Task: estimate the r2SCAN0 result for hexagonal VMoTe4 [P-6m2].
Answer: largest spin moment on one atom 1.758 μB

Q: What does DFT (PBEsol) give for rhombohedral LaNa2CsCl6 [R3]?
A: The lowest optical phonon at the zone centre (negative if imaginary) is 41.01 cm⁻¹, the mean electronic relative permittivity is 2.725, the long-wavelength refractive index (mean over directions) is 1.651 and the birefringence (extraordinary less ordinary index) is -0.013.

Q: What does r2SCAN meta-GGA give for orthorhombic AlInSe2 [Pnma]?
A: The mean electron effective mass is 0.32 m_e.

Task: estimate the HSE03 result for Ta4Mo [R-3m].
Answer: density of states within about 0.2 eV of the Fermi level 0.905 states/eV per atom

Task: estimate the DFT (PBEsol) result for RbTlO2 [R3m].
Answer: mean electron effective mass 0.28 m_e

Task: estimate the PET-OMat-S (machine-learned potential) result for Zn4STe3 [R3m].
Answer: formation energy -0.5 eV/atom

Task: estimate the WC result for tetragonal Ga2Mn2YC [P4/mmm].
Answer: density of states within about 0.2 eV of the Fermi level 0.609 states/eV per atom, spin polarisation near the Fermi level -16.44 % and largest spin moment on one atom 1.162 μB

Task: estimate the SevenNet-l3i5 (machine-learned potential) result for orthorhombic Pt3TiSc2 [Immm] (remark: without LO-TO splitting).
Answer: highest zone-center phonon frequency 264 cm-1

Task: estimate the DFT-LDA result for hexagonal ZnNi2Y [P6_3/mmc].
Answer: density of states within about 0.2 eV of the Fermi level 0.550 states/eV per atom

Task: estimate the rVV10 result for Ge2Ga2Se5 [R3m].
Answer: lowest optical phonon at the zone centre (negative if imaginary) -52.67 cm⁻¹

Task: estimate the DFT (PBEsol) result for Ga2NAs [R3m] (at 12 GPa).
Answer: volume 15 Å³/atom

Task: estimate the r2SCAN meta-GGA result for trigonal NaCsPH [P3m1] (at 2 gigapascals).
Answer: change in volume -9.812 %

Task: estimate the r2SCAN+SOC result for orthorhombic CuCd5Pd2 [Cmmm].
Answer: formation energy -0.2 eV/atom

Task: estimate the DFT (PBEsol) result for hexagonal Ta3MgB8 [P6/mmm].
Answer: phonon-limited resistivity at 300 K 18 μΩ cm

Task: estimate the HSE06 hybrid DFT result for monoclinic InAgS2O8 [C2/m].
Answer: density 3.962 g/cm³, mean distance to the nearest neighbour 1.589 Å, lattice constant a 8.403 Å, lattice constant b 5.334 Å, lattice constant c 7.776 Å and β of the conventional cell 86.19 °

Task: estimate the HISS result for AlZr2C MAX phase.
Answer: density of states within about 0.2 eV of the Fermi level 0.235 states/eV per atom